Simulation summary

Compound  Space group  Functional  Result
tetragonal ordered Cs0.5Na0.5ZnP  P4mm  PET-OMat-S (machine-learned potential)  K0 28 GPa
tetragonal ordered Ba0.5Sr1.5CuO2Se  I4mm  HSE  DOS within ~0.4 eV of EF 0.172 states/eV per atom; mixing energy relative to Ba2CuO2Se and Sr2CuO2Se in the P4/mmm structure 5.371 meV per atom